{"compound": "monoclinic AuGeSiP3", "space_group": "#8", "method": "r2SCAN meta-GGA", "color coordinate L*": 72, "CIE 1976 a* coordinate": 0.00, "CIE 1976 b* coordinate": -2, "CIELAB chroma C*": 2}